HfTa2WSi2 [Fmm2], neutral Hf-on-W antisite, 36-atom cell by r²SCAN -> D(E) averaged from about 0.4 eV below to about 0.4 eV above E_F 0.547 states/eV per atom
cobalt(II) telluride [P4/nmm, no. 129], chlorine on the tellurium site, 1 of 16 replaced by MS1 -> D(E) averaged from about 0.4 eV below to about 0.4 eV above E_F 0.756 states/eV per atom
BaLa3In2 [Pmc21, no. 26], tin on the indium site (10-fold site), 1 of 8 replaced by MS-PBEl -> D(E) averaged from about 0.4 eV below to about 0.4 eV above E_F 1.016 states/eV per atom
Sc4InSe6 [P21/m, no. 11], lead on the indium site, 1 of 4 replaced by r2SCAN+rVV10 -> D(E) averaged from about 0.4 eV below to about 0.4 eV above E_F 0.325 states/eV per atom